First-principles data

Crystal	Space group	Case	Method	Remark	Result
orthorhombic Zr₂Ga₃	Fdd2, #43	-	DFT (r2SCAN)	-	electron–phonon coupling constant λ 0.36; partial λ of the lowest three phonon branches relative to λ_tot 19 %; superconducting transition temperature 0.14 K; anisotropic superconducting transition temperature 0.16 K; superconducting transition temperature from the McMillan formula 0.15 K; Tc (Allen-Dynes) 0.16 K
BaGe6N8	Imm2	at 600 K	DFT (r2SCAN)	-	upper cut-off frequency enclosing 50% of the integrated spectral thermal conductivity κ(ω) for 100 nm grains 121 cm^-1; upper cut-off frequency enclosing 90% of the integrated spectral thermal conductivity κ(ω) for 100 nm grains 282 cm^-1
AgScF4	P21/c	electrons	r²SCAN with spin–orbit coupling	-	S (600 K, doping 1e+18 cm⁻³) -527 uV/K; S (600 K, doping 1e+19 cm⁻³) -330 uV/K; S (600 K, doping 1e+20 cm⁻³) -149 uV/K
tetragonal CoMnAlO₄	P4₁22, #91	-	r²SCAN+U	-	Co c-axis RMS displacement at 298 K 0.069 Å; u_rms of Co perpendicular to c at 298 K 0.066 Å; Mn c-axis RMS displacement at 298 K 0.066 Å; u_rms of Mn perpendicular to c at 298 K 0.058 Å; Al c-axis RMS displacement at 298 K 0.067 Å; u_rms of Al perpendicular to c at 298 K 0.060 Å
orthorhombic TbAsSe	Pnma, #62	at 600 K	DFT (r2SCAN)	-	median phonon group velocity (heat-carrying modes, κ_max direction) 1.6 km/s; median lifetime of the phonons responsible for heat conduction along the easiest heat-flow direction 4.4 ps
monoclinic Sr₃Pd₂O₆	C2/c, #15	-	DFT (r2SCAN)	-	square root of the a-axis mean-square displacement of O at 298 K 0.081 Å; square root of the b-axis mean-square displacement of O at 298 K 0.091 Å; O c-axis RMS displacement at 298 K 0.078 Å
tetragonal FeIn₂Se₄	I4̄2m, #121	at 600 K	r²SCAN+rVV10	-	upper cut-off frequency enclosing 50% of the integrated spectral thermal conductivity κ(ω) for 100 nm grains 39 cm^-1; upper cut-off frequency enclosing 90% of the integrated spectral thermal conductivity κ(ω) for 100 nm grains 70 cm^-1
tetragonal B₂SeS₂	I4₁md, #109	-	DFT (r2SCAN)	-	averaged B self-IFC 242 N/m; averaged Se self-IFC 172 N/m; averaged S self-IFC 249 N/m
triclinic Sc₂Te₅O₁₃	P1̄, #2	at 600 K	r²SCAN+rVV10	-	frequency at which the normalised accumulated lattice thermal conductivity reaches 50% 39 cm^-1; frequency at which the normalised accumulated lattice thermal conductivity reaches 90% 164 cm^-1
Ta5Sb4	I4/m	-	DFT (r2SCAN)	-	Drude plasma frequency in the a direction 2.8 eV; c-axis plasma frequency 3.2 eV
rhombohedral InSnSbSe	R3m, #160	-	r²SCAN with spin–orbit coupling	The undoped crystal's own electrons and holes change the coefficient by 10 μV/K or more up to 10²⁰ per cm³ at 300 K, up to 10²⁰ at 600 K and up to 10²¹ at 900 K, and the second set's often at heavier doping and lower temperature too. Those values hang on the overlap, and on giving electrons and holes the same relaxation time. r2SCAN can close a real gap. HSE06 gives these bands no gap	a-axis electrical conductivity per relaxation time σ/τ of the undoped material at 300 K 27 ×10¹⁸ per Ω m s; a-axis electrical conductivity per relaxation time σ/τ of the undoped material at 600 K 29 ×10¹⁸ per Ω m s; a-axis electrical conductivity per relaxation time σ/τ of the undoped material at 900 K 33 ×10¹⁸ per Ω m s; relaxation-time-normalized electrical conductivity of the undoped crystal parallel to the c axis at 300 K 3.9 ×10¹⁸ per Ω m s; relaxation-time-normalized electrical conductivity of the undoped crystal parallel to the c axis at 600 K 4.0 ×10¹⁸ per Ω m s; relaxation-time-normalized electrical conductivity of the undoped crystal parallel to the c axis at 900 K 4.1 ×10¹⁸ per Ω m s
triclinic ZnInGaTeS₃	P1, #1	electrons as charge carriers	r²SCAN with spin–orbit coupling	-	S (300 K, doping 1e+18 cm⁻³) -304 uV/K; S (300 K, doping 1e+19 cm⁻³) -128 uV/K; S (300 K, doping 1e+20 cm⁻³) -47 uV/K
orthorhombic Er(SeO₃)Cl	Pnma, #62	at 300 K	DFT (r2SCAN)	-	lattice thermal conductivity (κl) along [100] 1.2 W m-1 K-1; lattice contribution to the b-axis thermal conductivity 3.7 W m-1 K-1; c-axis lattice thermal conductivity 2.0 W m-1 K-1
orthorhombic SrBiO₂Br	Cmcm, #63	at 300 K	DFT (r2SCAN)	-	median vg of heat-carrying phonons along the direction of lowest κ 1.3 km/s; median relaxation time τ of the heat carriers in the most thermally resistive direction 20 ps
monoclinic Mg₃PtO₂(BO₃)₂	C2/m, #12	hole-type charge carriers	r²SCAN with spin–orbit coupling	-	S (900 K, doping 1e+18 cm⁻³) 801 uV/K; S (900 K, doping 1e+19 cm⁻³) 603 uV/K; S (900 K, doping 1e+20 cm⁻³) 405 uV/K; S (900 K, doping 1e+21 cm⁻³) 210 uV/K
rhombohedral MgZnTi₂O₆	R3, #146	-	DFT (r2SCAN)	-	rms vibrational amplitude of magnesium along a single axis at T = 298 K 0.073 Å; rms vibrational amplitude of zinc along a single axis at T = 298 K 0.079 Å; rms vibrational amplitude of titanium along a single axis at T = 298 K 0.064 Å; rms vibrational amplitude of oxygen along a single axis at T = 298 K 0.072 Å